Computed values

With r2SCAN, we obtain for a neutral vacant nickel site (next to 2 Fe, 2 Mn and 8 Ni) in Ni6FeMn (P4/mmm) (32-atom supercell) a density of states within about 0.4 eV of the Fermi level of 0.550 states/eV per atom, a spin polarisation near the Fermi level of -41.97 %, a net spin moment of the cell of 41.84 μB and a largest spin moment on one atom of 3.667 μB. With r2SCAN, we obtain for copper replacing silver in Ag2MgBa4 (P63/mmc) (1 out of 12) a density of states within about 0.4 eV of the Fermi level of 0.912 states/eV per atom. Calculations on a neutral vacant titanium site (next to 2 Au, 4 Nb and 2 Ti) in AuNb2Ti5 (I4/mmm) (32-atom supercell) with r2SCAN+SOC yield a density of states within about 0.4 eV of the Fermi level of 1.285 states/eV per atom. With r2SCAN, we obtain for a neutral vacant antimony site (site 1 of 5) in Ga8As3Sb5 (Pm) (32-atom supercell) (remark: doubtful: a label or description may not fit the structure that was computed) a density of states within about 0.4 eV of the Fermi level of 0.213 states/eV per atom. Calculations on copper replacing nickel in NiPtRh2 (P4/mmm) (1 out of 8) with PBEsol yield a density of states within about 0.4 eV of the Fermi level of 1.432 states/eV per atom, a spin polarisation near the Fermi level of -18.35 %, a net spin moment of the cell of 12.61 μB and a largest spin moment on one atom of 0.815 μB. With HSE06, we obtain for a neutral nickel interstitial in Co2NiTe4 (I41/amd) (28-atom supercell) a density of states within about 0.4 eV of the Fermi level of 0.284 states/eV per atom. Calculations on aluminum replacing boron in hR24-tungsten triboride (1 out of 24) with rMS-RPBEl yield a density of states within about 0.4 eV of the Fermi level of 0.106 states/eV per atom. With PBEsol, we obtain for Al4ScY (F-43m) a density of states within about 0.4 eV of the Fermi level of 0.563 states/eV per atom. With optB88-vdW, we obtain for gold replacing platinum in skutterudite Pt4SrGe12 (12.5% Au substitution) a density of states within about 0.4 eV of the Fermi level of 0.508 states/eV per atom. With HSE12s, we obtain for Ce substituting for Ti in Ti3Sn (Pm-3m) (1 in 24) a density of states within about 0.4 eV of the Fermi level of 0.921 states/eV per atom. With PBEsol, we obtain for a neutral vacant iron site (6-fold site) in Fe2Cr3MgO8 (R3m) (28-atom supercell) a density of states within about 0.4 eV of the Fermi level of 0.449 states/eV per atom, a spin polarisation near the Fermi level of 38.41 %, a net spin moment of the cell of 11.65 μB and a largest spin moment on one atom of 3.652 μB. Calculations on gallium replacing indium in AISe (R-3m) (1 out of 7) with OFR2 yield a density of states within about 0.4 eV of the Fermi level of 0.326 states/eV per atom. With HSE06, we obtain for a neutral La vacancy in La3RhAl3Ge2 (P31m) (27-atom cell) a density of states within about 0.4 eV of the Fermi level of 0.288 states/eV per atom. Calculations on tin replacing titanium (site 4 of 4) in Ti5Zr2HfN4 (Pmm2) (1 out of 15) with PBEsol yield a density of states within about 0.4 eV of the Fermi level of 0.533 states/eV per atom. Calculations on La6GeSe5 (C2/m) with HSE06 yield a density of states within about 0.4 eV of the Fermi level of 0.387 states/eV per atom. With HSE06, we obtain for silicon replacing zinc (12-fold site) in Zn3Zr3N (Fd-3m) (1 out of 12) a density of states within about 0.4 eV of the Fermi level of 0.482 states/eV per atom.